DFT results

At the r2SCAN+rVV10 level, the lanthanum yttrium antimonide LaYSb [I4/mmm] shows a DOS(EF) of 0.71 per eV per atom. At the r2SCAN meta-GGA level, Nb6MoNi [I4/mmm] shows an ε2^inter(3 eV) of 18 and an ε2^inter(5 eV) of 15.